DFT results

Ba2ZrPbO6 (space group P4/mmm) by GGA-PBE (remark: doubtful: the gap is so narrow that the bands may be inverted) => directionally averaged hole effective mass (harmonic mean) 1.481 m_0
LaScTa2S8 (space group Cm) by r²SCAN => directionally averaged hole effective mass (harmonic mean) 3.541 m_0
NiBrI (space group R3m) by vdW-DF-C09 (remark: doubtful: the gap is so narrow that the bands may be inverted) => directionally averaged hole effective mass (harmonic mean) 0.723 m_0
In4Se3S (space group P3m1) by LDA => directionally averaged hole effective mass (harmonic mean) 0.117 m_0, Hill shear modulus 15.35 GPa, Hill Young's modulus EH 39.40 GPa, single-crystal elastic constant C11 73.47 GPa, single-crystal elastic constant C12 24.53 GPa
TaSbO5 (space group I4mm) by GGA-PBEsol (remark: doubtful) => directionally averaged hole effective mass (harmonic mean) 1.477 m_0
SnCsClIBr (space group P4/mmm), -1.2% strain applied along the [100] axis by r²SCAN => directionally averaged hole effective mass (harmonic mean) 0.042 m_0, σ (uniaxial, tension positive) -0.577 GPa
Pb8S6SeTe (space group R-3m), ε = -1.5% along [0001], all other strain components zero by WC (remark: doubtful: the gap is so narrow that the bands may be inverted) => directionally averaged hole effective mass (harmonic mean) 0.108 m_0
ZrOS (space group F-43m) by TASK => directionally averaged hole effective mass (harmonic mean) 0.530 m_0
SnGe2SiO8 (space group Imm2) by r²SCAN => directionally averaged hole effective mass (harmonic mean) 1.408 m_0, ΔE relative to the Cmmm configuration 6.929 meV per atom
Ge2TiZrO6 (space group P4/mmm) by r²SCAN (remark: doubtful) => directionally averaged hole effective mass (harmonic mean) 1.626 m_0
SbNbTe5 (space group Pm) by GGA-PBE => directionally averaged hole effective mass (harmonic mean) 0.408 m_0
SrAl2SnO6 (space group R32) by GGA-PBEsol (remark: doubtful) => directionally averaged hole effective mass (harmonic mean) 2.238 m_0
Ti2ZrBa3O9 (space group P4/mmm) by r²SCAN (remark: doubtful) => directionally averaged hole effective mass (harmonic mean) 1.320 m_0
WNbCsO6 (space group Imma), (100) plane strained biaxially by +1.5% by LDA => directionally averaged hole effective mass (harmonic mean) 1.581 m_0
ZrAl2BaS6 (space group I-42m) by GGA-PBE => directionally averaged hole effective mass (harmonic mean) 0.385 m_0
ZnSn2MgO4 (space group Imm2), at 3 gigapascals by LDA (remark: doubtful) => directionally averaged hole effective mass (harmonic mean) 0.334 m_0
zinc-blende AlP (space group F-43m) by LDA => directionally averaged hole effective mass (harmonic mean) 0.332 m_0
SnCdTl2Te4 (space group I-42m), -1.5% strain applied along the [110] axis by MS2 => directionally averaged hole effective mass (harmonic mean) 0.418 m_0
ScLaO3 (space group P2_1/m), cell parameters taken from LaYO3 by PW91 (remark: doubtful) => directionally averaged hole effective mass (harmonic mean) 2.148 m_0
cubic perovskite SnSrO3 by GGA-PBE (remark: doubtful) => directionally averaged hole effective mass (harmonic mean) 1.039 m_0
AlTiTaO6 (space group P42nm) by PBEsol+U => directionally averaged hole effective mass (harmonic mean) 1.772 m_0
La2GeBr2 (space group R-3m) by r2SCAN+D3(BJ) (remark: doubtful) => directionally averaged hole effective mass (harmonic mean) 0.913 m_0
Ge4SSe3 (space group Pmc21), -1% uniaxial strain along [100] by LDA => directionally averaged hole effective mass (harmonic mean) 0.354 m_0
demicheleite-(Br) (BiSBr), +1.2% strain applied along the [010] axis by r2SCAN+rVV10 => directionally averaged hole effective mass (harmonic mean) 1.071 m_0, total energy per atom referenced to zero strain 0.660 meV per atom, σ (uniaxial, tension positive) 0.634 GPa